First-principles data

Calculations on C16H10ClCuN5O (space group P-1, no. 2) with HSE06 yield a calculated bandgap energy of 2.30 eV.